Calculated properties

DFT (LDA) run on Sn2Si5CGe6 (space group P1), neutral Si-on-Sn antisite (site 2 of 2), 28-atom cell finished: theoretical HOMO-LUMO gap = 0.000 eV
DFT-r2SCAN run on As2GaIn2Sb (space group I-4m2), Cd_In defect, substituted fraction x = 1/10 finished: theoretical HOMO-LUMO gap = 0.000 eV
OFR2 run on ordered Si0.5Ge0.5 (space group R3), neutral V_Ge defect (next to 4 Si), 32-atom host supercell finished: theoretical HOMO-LUMO gap = 0.000 eV
r²SCAN+D3(BJ)-ATM run on Br4F2OsRb2 (space group C2/m), O_F defect, substituted fraction x = 1/8 finished: theoretical HOMO-LUMO gap = 0.458 eV
PBE0-1/3 run on TlCdCrCl6 (space group P312), neutral Cl vacancy, 27-atom cell finished: theoretical HOMO-LUMO gap = 4.017 eV, M_tot per cell = 10 Bohr magnetons, highest spin moment of any atom = 3.600 Bohr magnetons
DFT-HSE06 run on F2ORe, Bi_Re defect in a sheet, substituted fraction x = 1/8 finished: theoretical HOMO-LUMO gap = 0.887 eV
DFT-HSE06 run on cubic perovskite STO, Gd_Sr defect, substituted fraction x = 1/8 finished: theoretical HOMO-LUMO gap = 0.000 eV, highest spin moment of any atom = 6.846 Bohr magnetons
DD-r²SCANH run on GeS2 (space group I-42d), Nb substituting for Ge, 1 in 10 finished: theoretical HOMO-LUMO gap = 2.284 eV, M_tot per cell = 1 Bohr magnetons, highest spin moment of any atom = 0.594 Bohr magnetons
DFT-HSE06 run on RuZn2Zr3 (space group P-3m1), neutral Zn_Ru defect, 36-atom host supercell finished: theoretical HOMO-LUMO gap = 0.000 eV
WC run on ordered Rb0.5K1.5NaAs (space group P3m1) finished: theoretical HOMO-LUMO gap = 0.151 eV
r²SCAN+rVV10 run on CoCuMgO4 (space group Imma), neutral V_Co defect, 28-atom host supercell (remark: doubtful: the moment doesn't fit the electron count, so bands are partly filled on this k-mesh) finished: theoretical HOMO-LUMO gap = 0.000 eV
DFT-HSE06 run on AsBr6CdTl (space group P312), neutral Tl_Br defect, 27-atom host supercell finished: theoretical HOMO-LUMO gap = 1.770 eV
OFR2 run on ordered Sn0.8Ge0.2S0.8Se0.2 (space group Cm), neutral V_Sn defect (site 1 of 4), 30-atom host supercell finished: theoretical HOMO-LUMO gap = 0.000 eV
DFT-PBEsol run on CuInMg2Se4 (space group Cm), neutral V_Se defect (next to 1 In and 3 Mg), 32-atom host supercell finished: theoretical HOMO-LUMO gap = 0.000 eV
DFT-HSE06 run on calcium metagermanate perovskite (space group Pnma), Ga_Ge defect, substituted fraction x = 1/8 (remark: doubtful: a missing or small moment may come from starting with too little spin, or none) finished: theoretical HOMO-LUMO gap = 0.000 eV
DFT-HSE06 run on Sr3Ca3As4P2 (space group P-62m), Si substituting for P, 1 in 6 (remark: doubtful) finished: theoretical HOMO-LUMO gap = 0.131 eV, M_tot per cell = 1 Bohr magnetons